DFT results

At the r2SCAN meta-GGA level, a neutral N vacancy in ditantalum nitride (Ta₂N) (P4/nmm) (N-rich) shows a formation energy of 2.62 eV. At the r2SCAN meta-GGA level, a neutral O vacancy in strontium zinc oxide (SrZnO₂) (Pnma) (O-rich) shows a formation energy of 4.75 eV. At the r2SCAN meta-GGA level, a neutral Ti vacancy in geikielite (MgTiO3) (R-3) (Ti-rich) shows a formation energy of 14.10 eV. According to r2SCAN meta-GGA, a neutral Fe vacancy in Tm9Fe10Ge10 (Immm) (Fe-rich) has a formation energy of 0.71 eV.